Computed values

Li2Ag2Cl3Br (space group R3m), (11-20) surface, 7.6 Å film
functional: PBEsol
valence band maximum below the vacuum level: 6.09 eV

Ta2O5 (tantalum oxide) (space group No. 59), (010) surface, film 6.5 angstroms in thickness
functional: PBEsol
valence band maximum below the vacuum level: 5.65 eV

AlCl3 (aluminum chloride) (space group No. 12), nanosheet, layer count 2
functional: LDA
valence band maximum below the vacuum level: 7.65 eV

ordered MoTe0.25Se0.25S1.5, nanosheet
functional: RPBE
remark: doubtful
valence band maximum below the vacuum level: 5.25 eV

YScIn2N4 (yttrium scandium indium nitride) (space group No. 8), (010) surface, film 6.6 angstroms in thickness
functional: PBE
valence band maximum below the vacuum level: 4.09 eV

2H-SiC (space group P63mc), (11-20) surface, 9.2 Å film, hydrogen-capped
functional: BLYP+D3
valence band maximum below the vacuum level: 4.96 eV

GaAlN2 (space group P4/mmm), (110) surface, 4.1 Å film
functional: r2SCAN+SOC
valence band maximum below the vacuum level: 4.50 eV

BN, Si substituting for B in a sheet, 1 in 16
functional: RPBE
valence band maximum below the vacuum level: 4.55 eV

ordered Ge0.5Si0.5O2 (100) surface (space group No. 4), film 4.3 angstroms in thickness
functional: LAK
valence band maximum below the vacuum level: 8.74 eV

In3AsSb2 (100) surface (space group No. 119), film 6.8 angstroms in thickness
functional: HSE06
valence band maximum below the vacuum level: 4.97 eV

Sn2SSe3 (space group Pm), sheet, 1 layer
functional: PBE+D3(BJ)
remark: doubtful
valence band maximum below the vacuum level: 5.97 eV

Al3As2Sb (space group Imm2), (100) surface, 4.1 Å film
functional: PBE
valence band maximum below the vacuum level: 5.27 eV